formula, symmetry, theory, enthalpy of formation [eV per atom]
monoclinic Y2Au2ZnHg2, "Cm, monoclinic", r2SCAN, -0.61
LaLu5IrTe2, Amm2, optPBE-vdW, -0.76